Simulation summary

[r2SCAN] Zr3Ti3Sn2 [P-6m2], 1/1 SL: density of states within about 0.4 eV of the Fermi level = 1.031 states/eV per atom
[LDA] Co4Pt2Cu3Ni3 [Pmm2], 1/1 SL: magnetic moment = 0.7 μB per atom
[rVV10] TaSe2, 2D sheet: work function = 4.8 eV
[HSE06] L12 Pt3Sn [Pm-3m]: density of states within about 0.4 eV of the Fermi level = 0.221 states/eV per atom
[PBEsol] GdYRu2Pd2 [Pmma], 2/2 SL: magnetic moment = 1.2 μB per atom
[rSCAN] PtAg3 [Pm-3m]: volume = 17 Å³ per atom
[AM05] MnCoZn2 [P4/mmm]: density of states within about 0.4 eV of the Fermi level = 0.700 states/eV per atom, spin polarisation near the Fermi level = -46.51 %, largest spin moment on one atom = 3.058 μB
[optB88-vdW] LaCeCu2Si2 [P-3m1], 1/1 SL: magnetic moment = 0.1 μB per atom